Computed values

Q: What does MGGAC give for B3 magnesium telluride (at 3 GPa)?
A: The hole mass (harmonic mean over directions) is 0.531 m_e.

Task: estimate the vdW-DF2 result for tetragonal perovskite potassium niobate (remark: doubtful).
Answer: hole mass (harmonic mean over directions) 1.647 m_e

Q: What does DFT (LDA) give for ZrGeO4 in I41/a (remark: doubtful)?
A: The hole mass (harmonic mean over directions) is 1.464 m_e.

Q: What does DFT (PBEsol) give for Cd4ScAlO7 in P63/mmc?
A: The hole mass (harmonic mean over directions) is 4.178 m_e.